Simulation summary

compound, symmetry, case, functional, result
WMo3N4, "P-6m2, no. 187", -3% uniaxial strain along [0001], MACE-MPA-0 (machine-learned potential), E(ε) − E(0) 21.57 meV/atom; uniaxial stress (tension positive) -23.07 GPa
Sr2TiSnO6, "I4/m, no. 87", -1.5% biaxial strain in the (100) plane, MACE-MPA-0 (machine-learned potential), E(ε) − E(0) 5.796 meV/atom; mean biaxial stress (tension positive) -4.917 GPa
Al3InP4, "P-43m, no. 215", -0.5% biaxial strain in the (001) plane, SevenNet-l3i5 (machine-learned potential), E(ε) − E(0) 0.361 meV/atom; mean biaxial stress (tension positive) -0.527 GPa
Sc2GaAl, "Cmmm, no. 65", +0.8% biaxial strain in the (100) plane, PET-OMAD-S (machine-learned potential), E(ε) − E(0) 1.009 meV/atom; mean biaxial stress (tension positive) 1.059 GPa
GeSi3O8, P3, -1.5% biaxial strain in the (0001) plane, rigid-ion Morse (force field), E(ε) − E(0) 3.156 meV/atom; mean biaxial stress (tension positive) -1.608 GPa
wurtzite InSb, P63mc, +0.5% biaxial strain in the (11-20) plane, PBE+D3(BJ), E(ε) − E(0) 0.342 meV/atom; mean biaxial stress (tension positive) 0.366 GPa
NbCrCN, "P3m1, no. 156", +3% biaxial strain in the (11-20) plane, SevenNet-l3i5 (machine-learned potential), E(ε) − E(0) 18.87 meV/atom; mean biaxial stress (tension positive) 8.198 GPa
WMo, "Cmme, no. 67", -1% biaxial strain in the (010) plane, EAM (force field), E(ε) − E(0) 5.195 meV/atom; mean biaxial stress (tension positive) -5.375 GPa
AuCu2Sn3, "Cm, no. 8", "+1.5% biaxial strain in the (001) plane, other dimensions held", MACE-MPA-0 (machine-learned potential), E(ε) − E(0) 4.243 meV/atom; mean biaxial stress (tension positive) 2.063 GPa
SnGeO4, "P2_1/c, no. 14", +0.75% biaxial strain in the (100) plane, PET-OMat-S (machine-learned potential), E(ε) − E(0) 1.146 meV/atom; mean biaxial stress (tension positive) 2.152 GPa
MgZn2O3, "C2/m, no. 12", -1.5% biaxial strain in the (001) plane, GGA-PBEsol, E(ε) − E(0) 5.024 meV/atom; mean biaxial stress (tension positive) -5.418 GPa
Na2Si2O5 (sodium disilicate), "P4/mmm, no. 123", +1% biaxial strain in the (100) plane, GGA-PBE, E(ε) − E(0) -1.503 meV/atom; mean biaxial stress (tension positive) -2.499 GPa
orthorhombic tridymite (silica), "C222_1, no. 20", "+1.5% uniaxial strain along [100], other dimensions held", GGA-PBE, E(ε) − E(0) 0.527 meV/atom; uniaxial stress (tension positive) 0.923 GPa
rutile tin dioxide, "P4_2/mnm, no. 136", -1.5% uniaxial strain along [100], GGA-PBEsol, E(ε) − E(0) 1.013 meV/atom; uniaxial stress (tension positive) -1.569 GPa
Co2Ni3Si10, "I4/mmm, no. 139", -0.75% biaxial strain in the (001) plane, GFN1-xTB (tight binding), E(ε) − E(0) 0.583 meV/atom; mean biaxial stress (tension positive) -0.541 GPa
cinnabar-type mercury telluride, -, -2.25% uniaxial strain along [1-100], GGA-PBEsol, E(ε) − E(0) 1.630 meV/atom; uniaxial stress (tension positive) -0.768 GPa